Calculated properties

## AsGaInSb (R3m, no. 160)
GGA-PBEsol results
density: 5.571 g/cm³
mean distance to the nearest neighbour: 2.549 Å
lattice constant a: 4.316 Å
lattice constant c: 21.13 Å
mean distance from the As site to its 4 nearest neighbours: 2.596 Å

## HfO$_{6}$SnSr$_{2}$ (I4/m, no. 87)
GGA-PBEsol results
density: 7.064 g/cm³
mean distance to the nearest neighbour: 2.165 Å
lattice constant a: 5.699 Å
lattice constant c: 8.228 Å
mean distance from the Sn site to its 6 nearest neighbours: 2.058 Å

## Al$_{2}$GaSb$_{3}$ (P3m1, no. 156)
GGA-PBEsol results
density: 4.671 g/cm³
mean distance to the nearest neighbour: 2.656 Å
lattice constant a: 4.345 Å
lattice constant c: 10.63 Å
mean distance from the Sb site to its 4 nearest neighbours: 2.660 Å

## Cu$_{2}$GdLaO$_{4}$ (C2/m, no. 12)
GGA-PBE results
density: 5.825 g/cm³
mean distance to the nearest neighbour: 1.963 Å
lattice constant a: 11.62 Å
lattice constant b: 3.745 Å
lattice constant c: 6.496 Å
β of the conventional cell: 100.6 °